Computed values

An Al vacancy in α-Al2O3 in R-3c (ground-state configuration in each charge state) was studied in HSEsol (remark: the supercell may bias an open shell's anisotropy; not checked against measurements), where its slope of the formation energy with tensile biaxial strain in the (001) plane (charge -2, Fermi level at the valence band top) equals -229 meV/%, its slope of the formation energy with tensile strain under uniaxial stress along [100] (charge -2, Fermi level at the valence band top, minimum over orientations) equals -95 meV/% and its slope of the formation energy with tensile strain under uniaxial stress along [100] (charge -2, Fermi level at the valence band top, maximum over orientations) equals -65 meV/%.